tetragonal Tl₂Lu in I4/mmm; r2SCAN; heat of formation: -0.07 eV per atom